At the r²SCAN+rVV10 level, a T-phase (P42/nmc) HfO2 (110) film with 6 layers of metal ions and vacuum on both sides (indexed with a = 3.6 Å, b = 3.6 Å, c = 5.2 Å, clean slab biaxially strained by +1.5%, symmetry fixed) (remark: not checked against measurements) shows an in-plane stress along the cell's 5.12 Å edge (of the equally strained bulk crystal, positive if tensile) of 7.65 GPa, an in-plane stress perpendicular to the cell's 5.12 Å edge (of the equally strained bulk crystal, positive if tensile) of 5.21 GPa and an in-plane shear stress magnitude along the cell's 5.12 Å edge (of the equally strained bulk crystal) of 0.00 GPa.